DFT results

compound, space group, case, functional, remark, result, experimental value
TiTaAl2, P4/mmm, "neutral missing tantalum atom, supercell of 32 atoms", DFT (r2SCAN), -, mean radial displacement of the defect's first coordination shell (positive outward) -0.012 Å; displacement d_max of the most displaced host atom 0.018 Å, -
In3GaAs4, P3m1, "Sn substituting for Ga, 1 in 4", DFT (PBEsol), doubtful, net spin magnetisation per cell 0.169 μB; highest spin moment of any atom 0.022 μB, -
SrCaMnSe3, Cmcm, "neutral Mn vacancy, 36-atom cell", DFT (r2SCAN), not the ground state, mean radial displacement of the defect's first coordination shell (positive outward) 0.184 Å; displacement d_max of the most displaced host atom 0.210 Å, -
Sc6IrCo5(0 1 0), Cmmm, film 19.7 angstroms in thickness, r2SCAN+rVV10, -, "near-Fermi-level density of states (DOS, window half-width ≈ 0.2 eV) 0.475 states/eV per atom; highest spin moment of any atom 1.480 μB", -
L12 FePd3, -, "substitutional platinum impurity at the iron site, 1 in every 8 substituted", HISS, -, "near-Fermi-level density of states (DOS, window half-width ≈ 0.4 eV) 0.322 states/eV per atom; spin polarization around the Fermi energy -27.29 %; net spin magnetisation per cell 33.47 μB; highest spin moment of any atom 3.878 μB", -
GaAl2As2Sb, Imm2, -, DFT-LDA, -, effective mass of electrons 0.07 m_0, -
BiSbV2O8, I-4, -, DFT-LDA, -, direction-averaged hole mass mh (harmonic mean) 1.143 m_0, -
InGa2Sb3, P3m1, "substitutional tin impurity at the antimony site (site 3 of 6), 1 in every 18 substituted", SCAN+rVV10, doubtful: it includes the strain energy of another functional's geometry, substitutional energy 0.45 eV, -
HfSn2S3Se3, R3, "sheet, 3 layers", r2SCAN+D3(BJ), doubtful, E_vac − E_CBM 5.59 eV, -
Na3PuO4, Fmmm, "substitutional cerium impurity at the plutonium site, 1 in every 4 substituted", DFT (PBEsol), -, unit-cell parameter a 6.615 Å; length of lattice vector b 9.589 Å; length of lattice vector c 13.25 Å; average bond length at the dopant site (2 nearest neighbors) 2.084 Å; relative change in volume per atom 0.806 %, -
Pb3SSeTe(1 0 0), C2/m, film 19.5 angstroms in thickness, DFT (PBEsol), -, specific surface energy 0.40 J m-2, -
FeTa2O6(0 1 0), C2/m, film 5.6 angstroms in thickness, r2SCAN+rVV10, -, highest spin moment of any atom 3.538 μB, -
NbPt2, Immm, "substitutional bismuth impurity at the niobium site, 1 in every 9 substituted", DFT (r2SCAN), -, unit-cell parameter a 2.822 Å; length of lattice vector b 4.004 Å; length of lattice vector c 8.556 Å; average bond length at the dopant site (12 nearest neighbors) 2.895 Å; relative change in volume per atom 1.863 %, -
Sr3Ga2As4, C2/c, -, GW (G0W0@r2SCAN), -, computed widest gap in the density of states around EF 1.259 eV; computed energy separation between the highest filled and lowest empty states 1.259 eV, -
Mn2ZnC(11-20), R3m, film 4.2 angstroms in thickness, hybrid DFT (HSE06), doubtful, work function φ 3.91 eV, -
wurtzite InSb, -, -, PET-OMAD-S+D3(BJ) (machine-learned potential), -, bulk modulus K 42 GPa, "InSb (F-43m): bulk modulus = 46.9 GPa (298 K, from single-crystal elastic constants)"
InGa4N5, Cm, -, DFT (r2SCAN), -, unit-cell parameter a 10.78 Å; length of lattice vector b 3.241 Å; length of lattice vector c 7.971 Å, -
LuCuAl(10-10), P-62m, film 12.1 angstroms in thickness, DFT (PBEsol), -, specific surface energy 1.75 J m-2, -
HgPb2Br4, C2/m, -, HSEsol, -, computed direct band gap 2.007 eV, -
In12C2P3N, P1, -, hybrid DFT (HSE06), doubtful: it includes the strain energy of another functional's geometry, formation energy per atom 0.34 eV per atom, -
Mo3VSe8, P-6m2, "Cr substituting for Mo (site 2 of 2), 1 in 9", r2SCAN+rVV10, doubtful, substitutional energy 0.99 eV, -
Mn2Al5, R-3m, "neutral missing manganese atom, supercell of 28 atoms", DFT-LDA, -, "near-Fermi-level density of states (DOS, window half-width ≈ 0.4 eV) 0.461 states/eV per atom", -
Pd10ZnCd, P4/mmm, -, DFT (r2SCAN), -, "near-Fermi-level density of states (DOS, window half-width ≈ 0.4 eV) 1.169 states/eV per atom; Pd5Zn–Pd5Cd mixing energy (P4/mmm endmembers as reference) 16.95 meV/atom", -
BaRh2Zn, R-3m, -, DFT-LDA, doubtful: it includes the strain energy of another functional's geometry, formation energy per atom -0.24 eV per atom, -
Cu4TiTe4, I-42m, "neutral Cu-on-Ti antisite, 36-atom cell, from the pure elements", PET-OMat-S (machine-learned potential), -, formation energy E_f 2.53 eV, -
Zr4PtAg(1 0 1), P4/mmm, film 9.5 angstroms in thickness, MS-PBEl, doubtful: it includes the strain energy of another functional's geometry, specific surface energy 1.87 J m-2, -
Ti2Mo2CN3, P3m1, "substitutional tin impurity at the titanium site (next to 3 C and 3 N), 1 in every 8 substituted", PET-OMat-S (machine-learned potential), -, substitutional energy 5.29 eV, -
ScPdAg, Cmcm, "(001) surface, 10.7 Å film", r2SCAN+SOC, -, specific surface energy 1.42 J m-2, -
Ga3Al3AsSb5, P3m1, "substitutional zinc impurity at the gallium site (site 2 of 3), 1 in every 12 substituted", hybrid DFT (HSE06), doubtful, computed widest gap in the density of states around EF 0.820 eV, -
Co8Au, I4/mmm, -, hybrid DFT (HSE06), -, computed band-gap energy 0.00 eV, -
IrRh2Co3Ni2, C2/m, -, MACE-MPA-0 (machine-learned potential), -, bulk modulus K 235 GPa, -
Sc4AlInN6, Cmmm, -, DFT (PBEsol), -, bulk modulus K 209 GPa, -